Calculated properties

With optB88-vdW, we obtain for ZrWO5 (zirconium tungsten oxide) (space group I4mm) an E_f of -2.76 eV atom⁻¹.

With DFT-PBEsol, we obtain for intermetallic GaBi (space group R-3m) an E_f of 0.15 eV atom⁻¹.